formula; space group; case; observed; theory; remark; result
amorphous Ta2O5 with 4.7 OH per nm²; -; reaction O-H* + Hf(OiPr)4 → O-Hf(OiPr)3* + iPrOH (Hf(OiPr)4 = tetraisopropoxohafnium), 1.27 nm² cell, gas at 10 Pa; -; transition-state theory on ωB97M-V//r2SCAN+rVV10; "r2SCAN+rVV10 missed its lab check on sticking probabilities; an upper limit; no saddle was found; one patch of a glass that a learned potential made; the adsorbed molecule has a nearly broken bond; the path is probably at a poor site; the slab has a lower form"; "log10 of the net rate per site in s⁻¹ at 150 °C, ignoring competing reactions 2.6; log10 of the net rate per site in s⁻¹ at 250 °C, ignoring competing reactions 4.0; log10 of the net rate per site in s⁻¹ at 350 °C, ignoring competing reactions 4.0; log10 of the net rate per site in s⁻¹ at 450 °C, ignoring competing reactions 4.0"
Ru; Fm3̄m; Sc on Ru's site at the intrinsic stacking fault on (111); -; r2SCAN (VASP); -; relaxation volume Ω_rel in the bulk-like region distant from the fault 6.3 Å^3
one chlorine atom introduced into the amorphous Ti₄₂Si₈N₅₀ structure; -; averaged over supercells, no ZPE correction; -; PBEsol on rescaled r2SCAN geometries; "not checked against measurements; a most stable site has a host atom moved to another place, and a lower one may have been missed; the glass itself settled at a site, which makes this unsure; a site's energy may be too low, if the glass itself settled; the glass itself settled at a saddle, which makes this unsure; for H in metallic glasses such barriers are mostly above the measured ones; a learned potential made the glass"; diffusion activation energy E_D 3.65 eV
a-InWZnO_x (In:W:Zn = 3:1:2); -; -; -; r2SCAN; "a learned potential made the glass; not checked against measurements"; "fraction of 4-fold coordinated W atoms 3 %; fraction of 5-fold coordinated W atoms 35 %; fraction of 6-fold coordinated W atoms 62 %"
β-Si3N4(0001) with 6.0 NH2 and 6.0 NH per nm²; -; "Si atom (in H4NSi; bonded to 2 H and N, and to N of the surface) of the adsorbed product of the step N-SiH2I* + NH3 → N-SiH2(NH2)* + HI (earlier: SiH2I2 binds at N-H and loses I as HI), coverage 0.67 per nm²"; -; r2SCAN ΔSCF on r2SCAN+rVV10 geometries; "its lab check passed, but had no case like this; the product may have lower forms"; "BE(Si 2p3/2) relative to E_vac of the surface prior to adsorption (single-line experimental calibration) 105.39 eV; silicon 2p3/2 core-electron binding energy shift (ΔCEBE) from the same level in the substrate 0.72 eV; ΔBE_initial(Si 2p3/2) vs. substrate peak 0.08 eV; core-hole screening contribution to the Si 2p3/2 BE shift relative to the substrate signal 0.64 eV"
bare (110)-oriented molybdenum surface; -; "C atom (in C11H13Hf; bonded to 3 H and Hf, and to Mo of the surface) of reacted HfCp2Me2 (split into C11H13Hf (on Mo) and CH3 (on Mo)), adsorbed at an areal density of 0.89/nm²"; -; r2SCAN on r2SCAN+rVV10 geometries; other products may be lower; "C Bader charge (ground state) -0.60 e; net Bader charge of the core-ionized carbon atom, core-hole charge included -1.26 e; Bader electrons gained by the adsorbate upon core-hole creation (overestimates the charge transfer) 0.66"
the reaction SiI3OC(CH3)(CHC(CH3)(O))* → acac* + SiI3* on Si-terminated NiSi2(111); -; acac: acetylacetonate; -; harmonic transition-state theory on r2SCAN+rVV10//rev-vdW-DF2; "the same calculation in rev-vdW-DF2 missed its lab check on barriers; only an estimate, as no saddle converged"; "log₁₀(k_−1/s⁻¹), reverse step, per site with θ = 1 for each reacting adsorbate, T = 300 °C 2.2; log10 of the reactive sticking coefficient at 300 °C 0.0"
OH-terminated amorphous SiO₂ (4.1 OH nm⁻²); -; "reaction [C2H2N3]* + Mo(CO)6 → [C2H2N3]Mo(CO)5* + CO at a full inhibitor layer of 1,2,4-triazole (bound by triazole + OH* → C2H2N3* + H2O; 3.4 per nm²), 1.45 nm² supercell"; -; r2SCAN+rVV10; "an unconfirmed saddle; one patch of a glass that a learned potential made; the slab has a lower form"; "d_TS(Mo–N), reacting atoms 2.85 angstrom; d_TS(Mo–C), reacting atoms 2.76 angstrom"
amorphous InGaZnO4; -; "O atom (bonded to 1 In, 2 Ga and 2 Zn; 3.25 Å from the defect) at interstitial H (charge +1; as a hydroxyl; nearest metals Zn at 2.3 Å, In at 2.5 Å, Zn at 2.6 Å, Ga at 2.6 Å and Zn at 2.8 Å)"; -; HSE06 on r2SCAN geometries; "such values missed their lab check; a learned potential made the glass"; ¹⁷O C_Q 2.40 MHz
NiSi; Pnma; vacancy-mediated migration of sodium, replacing silicon, paired with a silicon vacancy, b the shortest and c the longest axis; -; r2SCAN; -; "Bader charge of Na in the lowest-energy configuration 0.76 e; local magnetic moment on Na in the most stable configuration 0.0 Bohr magnetons; ground-state relaxation volume -1.2 Å^3; shortest Na–Ni interatomic distance in the most stable configuration 2.48 angstrom; shortest Na–Si interatomic distance in the most stable configuration 2.72 angstrom"
diamond cubic Si; Fd3̄m; gold–fluorine complex (Au(Si)–Fᵢ), charge 0, spin 1, about Cs symmetry, nucleus: Au with 5 Si at 2.41 to 2.96 Å and 1 F at 2.50 Å, part of the defect, 2.41 Å from the atom with the most spin; -; PBEsol on HSE06 geometries; the ground state is unsure; local spin population from Voronoi analysis 0.217 electrons
aqueous [Zn(NH3)4]²⁺; -; tetrahedral, singlet; -; ωB97M-V/SMD//B3LYP-D4 with no outer waters; -; "highest occupied molecular orbital (HOMO) energy -11.890 eV; E(LUMO) (may correspond to a diffuse state) 0.657 eV; ΔG_solv (implicit solvent) -841.4 kJ mol⁻¹; dipole moment (origin at the center of mass) 0.01 D"
Nb₄N₃; I4/mmm; vacancy-mediated migration of ruthenium, occupying the Nb lattice site, associated with a missing Nb atom; -; PBEsol on r2SCAN geometries; not checked against measurements; impurity–vacancy binding energy (positive if attractive) 0.10 eV
a-In–Ga–Zn–O with cation ratio In:Ga:Zn = 2:1:2; -; Zn atom (bonded to 4 O at 1.87 to 2.12 Å), undefected host, quenched structure no. 2; -; LAK on r2SCAN geometries; "such values missed their lab check; a learned potential made the glass; the sign means little, as η is near 1"; zinc-67 quadrupolar coupling C_Q 33.7 MHz
amorphous Al₂O₃ surface with 7.2 OH groups per nm²; -; "band of the bend of OH bonded to two Al (the highest in wavenumber of 6 such; one mode per cell), cell area 1.1 nm²"; -; PBEsol; "not checked against measurements; one small patch, and a learned potential made the glass; rough, from few k-points"; infrared band strength per cell, summed over the two in-plane axes 64 km/mol
wurtzite AlN with In on 16.7% of the cation sites; -; (0001) film at +1% biaxial strain, one quasi-random Al40In8N48 cell; -; PBEsol; not checked against measurements; "ε_⊥^S (static, E ⊥ c) 9.15; ε_∥(0) for E ∥ c at fixed strain 10.67"
interstitial Na solute atom in hydrogen-containing amorphous silicon nitride (SiN:H, 20% H); -; net charge +1, mean of the cells; -; DD-PBE0 on r2SCAN geometries; "not checked against measurements; the glass is a bond-switching model; the guest binds to a flaw of the glass in some cells"; migration energy barrier to a distance of 10 Å, referenced to the lowest site 1.26 eV
near-interface Si vacancy at SiO₂ on Si(001) (model 3); -; Si side of interface 2, 2.0 Å in, site bound to 4 Si; -; r2SCAN; "one site in one model; the defect moves or rebonds away from this site; includes a wider rearrangement of the stack; not converged with the cell's size; the same calculation in HSE06 missed its lab check"; "effective electron correlation energy, U_eff, of the defect in charge state 0 2.67 eV; effective electron correlation energy, U_eff, of the defect in charge state -1 0.05 eV"
gaseous SnF2(OH)2⁺; -; doublet, cation of: difluorodihydroxotin; -; ωB97X-D3(BJ); -; "tin–fluorine distance (centre to ligand) 1.851 angstrom; tin–oxygen distance (centre to ligand) 1.990 angstrom; F–Sn–F angle 119 °; narrowest F–Sn–O angle 113 °; widest F–Sn–O angle 117 °; O–Sn–O angle 70 °"
the reaction AlH(CH3)Cl* → AlHCl* + CH3* on Al/Ni-terminated NiAl(110); -; -; -; harmonic transition-state theory on RPBE//rev-vdW-DF2; -; "log10 k_f(200 °C) in s⁻¹ 3.2; log10 k_f(300 °C) in s⁻¹ 4.8; log10 k_f(400 °C) in s⁻¹ 5.8; log₁₀(k_−1/s⁻¹), reverse step, per site with θ = 1 for each reacting adsorbate, T = 300 °C 11.5; log10 of the reactive sticking coefficient at 300 °C -2.6"
the gas-phase dissociative ionization e⁻ + TeOF4 → TeF4 + O⁺ + 2 e⁻; -; -; -; B2GP-PLYP-D3(BJ)//ωB97X-D3(BJ); not checked against measurements; thermochemical threshold E_th(0 K) 15.33 eV
wurtzite-structure Al₀.₆₇Sc₀.₃₃N containing 4.17 at.% magnesium and 4.17 at.% silicon relative to total cations; -; stress-free, Al₂₈Sc₁₆Si₂Mg₂N₄₈ SQS supercell, one configuration; -; r2SCAN+rVV10; -; "V/N_cation 23.09 Å^3; axial ratio c/a 1.535; average internal cell parameter u, in units of c 0.3941"
1T-NiTe₂; P3̄m1; -; a = 3.869, c = 5.308 Å (melonite, cadmium iodide type); PBEsol; without dispersion, so weakly bound layers or chains may lie too far apart; "unit-cell parameter a 3.833 angstrom; lattice constant c 5.144 angstrom"
interstitial O₂ molecule in 2:1:3 amorphous In-Ga-Zn oxide (ratio In:Ga:Zn); -; cavity-adjacent position occupied in the 0 charge state by spin-triplet O₂, both O atoms uncoordinated by metal; -; r2SCAN; "a learned potential made the glass; not checked against measurements, and a related check on crystals missed; one site in one model; in a larger cell the conduction band may take its electrons"; U_eff -0.46 eV